Computed values

Hf₂MoCN₂ (space group No. 44) was studied in r2SCAN, where its density of electronic states g(E) within roughly 0.2 eV on either side of the Fermi level equals 0.372 states/eV per atom, its orientationally averaged unscreened plasma frequency equals 4.666 eV and its orientation-averaged ρλ product equals 12.80 10⁻¹⁶ Ω m².
Within LDA, NbAgCu₄ (space group No. 216) (cell parameters taken from NbRuCu₄) is found to have a density of electronic states g(E) within roughly 0.2 eV on either side of the Fermi level of 0.424 states/eV per atom.
Within vdW-DF3-opt1, Ca₂ZnGa (space group No. 225) is found to have a density of electronic states g(E) within roughly 0.2 eV on either side of the Fermi level of 0.570 states/eV per atom and an average electron speed at the Fermi level of 6.584 10⁵ m/s.
Within WC, LaScPt2Zn (space group I-4m2) (+3% biaxial strain in the (001) plane, other dimensions held) is found to have a density of electronic states g(E) within roughly 0.2 eV on either side of the Fermi level of 0.767 states/eV per atom.
MnPtCoNi5 (space group P4/mmm) was studied in LDA, where its density of electronic states g(E) within roughly 0.2 eV on either side of the Fermi level equals 1.557 states/eV per atom, its spin polarization P close to the Fermi level equals -27.30 % and its largest single-site spin moment (m_max) equals 2.993 μ_B.
Ir₂RhPt (space group No. 25) was studied in rMS-RPBEl, where its density of electronic states g(E) within roughly 0.2 eV on either side of the Fermi level equals 1.034 states/eV per atom and its average electron speed at the Fermi level equals 4.556 10⁵ m/s.
TaW₂Ti (space group No. 44) was studied in LDA, where its density of electronic states g(E) within roughly 0.2 eV on either side of the Fermi level equals 0.883 states/eV per atom and its average electron speed at the Fermi level equals 4.408 10⁵ m/s.
Hf2ZrN (space group Cmmm) (+2.4% uniaxial strain along [010], other dimensions held) was studied in r2SCAN+rVV10, where its density of electronic states g(E) within roughly 0.2 eV on either side of the Fermi level equals 0.441 states/eV per atom, its average electron speed at the Fermi level equals 4.070 10⁵ m/s, its strain energy equals 8.284 meV per atom and its uniaxial stress σ (positive in tension) equals 6.113 GPa.
Ru3Co2Al5 (space group P4/mmm) was studied in HISS, where its density of electronic states g(E) within roughly 0.2 eV on either side of the Fermi level equals 0.287 states/eV per atom.
TaWZr₂C₄ (space group No. 25) was studied in PBEsol, where its density of electronic states g(E) within roughly 0.2 eV on either side of the Fermi level equals 0.703 states/eV per atom, its modulus of rigidity (Hill average) equals 76.00 GPa, its aggregate Young's modulus Y (VRH) equals 207.5 GPa, its ν_VRH equals 0.365, its longitudinal wave velocity of the polycrystalline aggregate equals 5.875 km s⁻¹ and its polycrystalline shear wave velocity equals 2.707 km s⁻¹.
ReNi₂ (space group No. 63) was studied in PBEsol, where its density of electronic states g(E) within roughly 0.2 eV on either side of the Fermi level equals 0.745 states/eV per atom.
Within PBEsol, VNi2Si3 (space group P-4m2) is found to have a density of electronic states g(E) within roughly 0.2 eV on either side of the Fermi level of 0.713 states/eV per atom, a modulus of rigidity (Hill average) of 70.90 GPa, an aggregate Young's modulus Y (VRH) of 186.9 GPa, an elastic stiffness constant C11 of 289.7 GPa, an elastic stiffness constant C12 of 70.21 GPa and an elastic stiffness constant C13 of 140.4 GPa.